Q: What does LAK on r2SCAN geometries give for a Ga atom (bonded to 4 O; 2.33 Å from the defect) at interstitial H (charge -1; as H on metal; nearest metals Ga at 1.6 Å, Ga at 2.3 Å, Ga at 2.8 Å, Ga at 2.9 Å and Zn at 3.0 Å) in a-Ga-Zn-O (cation ratio Ga:Zn = 5:1) (remark: such values missed their lab check; a learned potential made the glass; usually not the lowest form at this charge; the sign means little, as η is near 1)?
A: The quadrupole coupling C_Q of ⁷¹Ga is -11.0 MHz.